Simulation summary

clean Mo(110) surface, reaction Ta(NtBu)(NMe2)3 → C10H26N4Ta* + H* (by C-H scission; Ta(NtBu)(NMe2)3 = (tert-butylimido)tris(dimethylamido)tantalum), A = 1.12 nm² per cell
functional: optB88-vdW//r2SCAN+rVV10
remark: not checked against measurements
reaction energy to the adsorbed products relative to the separated reactants (annealed surface): -4.21 eV

amorphous In-Ga-Zn-O (In:Ga:Zn = 1:2:1), Zn atom (bonded to 4 O; to 5 O without the defect; 3.36 Å from the defect) at an O vacancy (charge 0; the missing O was bonded to 1 In and 2 Ga; nearest metals In at 1.6 Å, Ga at 1.7 Å, Ga at 2.9 Å, In at 3.1 Å and Zn at 3.4 Å)
functional: DFT (r2SCAN)
remark: not checked against measurements; a learned potential made the glass; includes a lasting rearrangement of the glass; with the core hole its sign may differ
Zn 1s XPS binding energy shift (initial-state approximation) referenced to the mean of all Zn sites in the defect-free film: 0.39 eV
change in the atom's initial-state Zn 1s binding energy on introducing the defect: 0.38 eV

clean Ru(0001) surface, inhibitor layer of 1,3-diisopropylimidazol-2-ylidene (bound by IiPr → C9H15N2* + ½ H2), A = 1.57 nm² per cell
functional: optB88-vdW//r2SCAN+rVV10
remark: r2SCAN+rVV10 missed its lab check on layers' densities and losses; its electronic state is in doubt
reaction energy per newly adsorbed molecule as the surface density rises from 1.9 to 2.5 molecules/nm²: 0.80 eV

oxygen interstitial defect in a-In-Ga-O, In/Ga = 2/1, site geometry at q = 0: peroxide, O(1)–In 2.14, 2.15 Å, O(2)–In 2.27, 2.28, 2.63 Å
functional: HISS
remark: a learned potential made the glass; not checked against measurements, and a related check on crystals missed; a single hole may be bound too weakly; one site in one model; a lower form of another sort isn't counted
(1-/2-) thermodynamic transition level below the conduction band edge: 1.80 eV
(1-/2-) thermodynamic transition level above the valence band edge: 1.46 eV

a-In-Ga-O (cation ratio In:Ga = 1:2), In atom (neighbours O at 2.11, 2.16, 2.19, 2.19, 2.20 and 2.27 Å; nearest metal Ga at 3.12 Å; 2.08 Å from the defect) at an O vacancy (charge +2; the missing O was bonded to 2 In and 2 Ga; nearest metals In at 2.1 Å, Ga at 2.4 Å, Ga at 2.5 Å, In at 2.5 Å and Ga at 3.6 Å)
functional: HSE06 on r2SCAN geometries
remark: such values missed their lab check, which had only other elements; a learned potential made the glass
¹¹⁵In NQCC (C_Q): 132 MHz
quadrupole asymmetry parameter η: 0.87

a-In-Ga-O (cation ratio In:Ga = 1:1), In atom (neighbours O at 2.11, 2.17, 2.20, 2.22, 2.22 and 2.22 Å; nearest metal Ga at 3.02 Å; 5.08 Å from the defect) at an O vacancy (charge +1; the missing O was bonded to 1 In and 2 Ga; nearest metals Ga at 1.8 Å, Ga at 1.9 Å, In at 2.3 Å, In at 3.5 Å and Ga at 3.6 Å)
functional: LAK on r2SCAN geometries
remark: not checked against measurements; a learned potential made the glass; the isotropic part lacks core polarization; this form is never the stable one in HSE06
Fermi contact term for ¹¹⁵In: 43.9 MHz
principal hyperfine parameter A_ii of ¹¹⁵In (smallest in magnitude): 41.7 MHz
principal value of A(¹¹⁵In) with the second-largest magnitude: 41.8 MHz
largest-magnitude eigenvalue of the In-115 hyperfine matrix: 48.3 MHz

atomic H adsorbed on α-cristobalite SiO2(101) with 4.9 Si-H per nm², coverage 0.61 per nm², reacted: H2 (with H from the surface, unbound)
functional: ωB97M-V//r2SCAN+rVV10
remark: not checked against measurements; other products may be lower
ΔE_ads, reactive, from the gas phase (exothermic < 0): -0.24 eV

isolated system of one neutral bromine atom and one neutral technetium atom, lowest-energy electronic solution found, classical scattering integral over the repulsive part of the pair potential, energy as E_CM
functional: scalar-relativistic r2SCAN
remark: not checked against measurements
σ_m at 100 eV: 4.63 Å²
σ_m at 300 eV: 2.95 Å²
σ_m at 1000 eV: 1.59 Å²
σ_m at 3000 eV: 0.836 Å²

the reaction Si3H8* + Cl* → SiH3SiH2SiH2* + HCl* on Si-terminated C54-TiSi2(111) precovered with 10.3 Cl per nm², 1.36 nm² cell
functional: harmonic transition-state theory on optB88-vdW//rev-vdW-DF2
remark: the same calculation in rev-vdW-DF2 missed its lab check on clean surfaces' barriers; the surface itself rearranges; the layer rearranges into a lower form than its reference; an adsorbed state may be short-lived; it may split as it lands; the layer has a lower arrangement that the search missed; the barrier may be too high, as the path starts above the reactants' lowest state; may include a further rebuilding of the surface
log₁₀(k_1/s⁻¹), forward step, per site with θ = 1 for each adsorbed reactant, T = 200 °C: -19.7
log₁₀(k_1/s⁻¹), forward step, per site with θ = 1 for each adsorbed reactant, T = 300 °C: -14.4
log₁₀(k_1/s⁻¹), forward step, per site with θ = 1 for each adsorbed reactant, T = 400 °C: -10.7

Ni2Si (space group Pnma, no. 62), Si-site vacancy (V_Si)
functional: RPBE
remark: the same calculation in r2SCAN missed its lab check on diffusion in compounds; a lower path may exist
activation energy for migration along [100]: 1.95 eV
activation energy for diffusion along a (formation + migration), stoichiometric crystal at 300 °C: 2.80 eV
activation energy for migration along [001]: 2.18 eV
Q∥c (formation plus migration), stoichiometric crystal at 300 °C: 3.04 eV

Al-doped Rh Σ5 (310)[001] symmetric tilt grain boundary (fcc), solute concentration at the boundary of 1 atom/0.91 nm²
functional: DFT (r2SCAN)
remark: this method missed its lab check
energy change on moving the solute from a substitutional site in bulk Rh to the most stable segregation site: -0.15 eV

O vacancy near the interface of SiO2 on relaxed Si0.25Ge0.75(001), 0.1 Å into the Si0.25Ge0.75 from interface 1, total charge 0, reaction: Si-Si + H2O → Si-OH + H-Si
functional: HSE06 + transition-state theory with a kT/h prefactor
remark: one path at one site in one model; not checked against measurements
log10 of the zero-point-energy-corrected forward reaction frequency in Hz (s⁻¹) at 125 °C: -12.9
log10 of the zero-point-energy-corrected forward reaction frequency in Hz (s⁻¹) at 400 °C: -2.1
common logarithm of the zero-point-corrected back-reaction rate in s⁻¹ at 125 °C: -10.3
common logarithm of the zero-point-corrected back-reaction rate in s⁻¹ at 400 °C: -0.6

SO2 adsorbed on Ir(111), with a quarter layer of O in fcc hollows (2×2), coverage 0.98 per nm², intact
functional: vdW-DF2
remark: not checked against measurements; a bond of the surface opens
adsorbate binding energy E_b (more negative = stronger binding): -0.77 eV

the gas-phase reaction HfI4 + Si(NH2)3 → HfI3 + SiI(NH2)3, second reactant: a molecular model of a K centre, which is a threefold Si with an unpaired electron; surface modeled: silicon nitride
functional: PBE0-D3(BJ)//ωB97X-D3(BJ)
remark: not checked against measurements; the saddle lies below the separated products; another of the model's groups binds in the highest saddle, which may lie too low; strong spin-orbit coupling is left out
activation enthalpy at 298 K relative to the separated reactants on the doublet surface: -93.4 kJ mol⁻¹

monoclinic O2Zr (space group P2_1/c, no. 14), Zr-site Hg (Hg_Zr), net spin moment: 0 μB for charge 0, 1 μB for charge -1, metastable defect configuration for charge 0
functional: HISS
remark: a lower electronic state was found; one charge is never the lowest (negative U); the carrier changes its orbital on the way; the host also self-traps holes; such barriers missed their lab check, and real ones can be far lower
Marcus activation energy for hole capture by the defect in charge state -1: 0.02 eV

amorphous InGaZnO4 of low density (4.75 g/cm³), O atom (bonded to 4 Zn; 3.71 Å from the defect) at an O vacancy holding two H (charge +2; as one H on metal and a hydroxyl; the missing O was bonded to 1 In and 3 Zn; nearest metals Zn at 1.9 Å, In at 1.9 Å, Zn at 2.0 Å, Zn at 3.1 Å and Zn at 3.2 Å)
functional: HSE06 on r2SCAN geometries
remark: such values missed their lab check; a learned potential made the glass
NQCC C_Q for ¹⁷O: -2.70 MHz